* a-HfO2 slab with 6.7 surface OH per nm², reaction [C4H4N]* + HfCp(NMe2)3 → NMe2* + [C4H4N]Hf(C5H5)(NMe2)2 (HfCp(NMe2)3 = (cyclopentadienyl)tris(dimethylamido)hafnium) at a full inhibitor layer of pyrrole (bound by pyrrole + OH* → C4H4N* + H2O; 3.3 per nm²), at a gas pressure of 10 Pa, in a 1.19 nm² simulation cell: transition-state theory on optB88-vdW//r2SCAN+rVV10 (remark: not checked against measurements; an unconfirmed saddle; one patch of a glass that a learned potential made; with estimated vibrations) log10(net TOF / s⁻¹) at 150 °C, without competing reactions -8.2, log10(net TOF / s⁻¹) at 250 °C, without competing reactions -7.7, log10(net TOF / s⁻¹) at 350 °C, without competing reactions -7.4
* AlN(0001) with 0.75 ML NH2 + 0.25 ML NH3 on the surface Al atoms, reaction N-H* + Ru(EtCp)(dmpd) → N-Ru(dmpd)* + EtCpH (Ru(EtCp)(dmpd) = (2,4-dimethylpentadienyl)(ethylcyclopentadienyl)ruthenium), at a gas pressure of 10 Pa, in a 1.00 nm² simulation cell: transition-state theory on r2SCAN+rVV10 (remark: this method missed its lab check on sticking probabilities; an upper limit; crowded by its periodic images; the polar slab has an unscreened field; with estimated vibrations) log10(net TOF / s⁻¹) at 150 °C, without competing reactions -32.7, log10(net TOF / s⁻¹) at 250 °C, without competing reactions -26.7, log10(net TOF / s⁻¹) at 350 °C, without competing reactions -22.6, log10(net TOF / s⁻¹) at 450 °C, without competing reactions -19.6
* bare W(110), reaction HfCp(NMe2)3 → C11H22HfN3* + H* (by C-H scission; HfCp(NMe2)3 = (cyclopentadienyl)tris(dimethylamido)hafnium) at a full inhibitor layer of butyl(dimethylamino)dimethylsilane (bound by SiMe2(nBu)(NMe2) → SiC8H20N* + ½ H2; 2.0 per nm²), less one molecule per cell,, 1.48 nm² cell, gas at 10 Pa: transition-state theory on rev-vdW-DF2//r2SCAN+rVV10 (remark: not checked against measurements; assumes that the H is carried off; from a constrained structure, not a true saddle; the top may be a constrained point on the way into the layer; with estimated vibrations) log10(net TOF / s⁻¹) at 150 °C, without competing reactions 1.8, log10(net TOF / s⁻¹) at 250 °C, without competing reactions 0.2, log10(net TOF / s⁻¹) at 350 °C, without competing reactions -0.9
* methylated amorphous SiO2 (a model of SiOCH), with 2.8 Si-CH3 and 1.4 OH per nm², carrying the product of O-H* + RuCp2 → O-Ru(C5H5)* + CpH, reaction Ru(C5H5)* + H2 → RuH* + CpH, at a gas pressure of 10 Pa, in a 1.45 nm² simulation cell: transition-state theory on optB88-vdW//r2SCAN+rVV10 (remark: not checked against measurements; a lower path may exist; a spin crossing wasn't calculated; its electronic state is in doubt; one patch of a glass that a learned potential made; the product can fall back, so it assumes a further step that takes 1 s; the slab may have a lower form; with estimated vibrations) log10(net TOF / s⁻¹) at 150 °C, without competing reactions -11.1, log10(net TOF / s⁻¹) at 250 °C, without competing reactions -11.1, log10(net TOF / s⁻¹) at 350 °C, without competing reactions -11.2, log10(net TOF / s⁻¹) at 450 °C, without competing reactions -11.2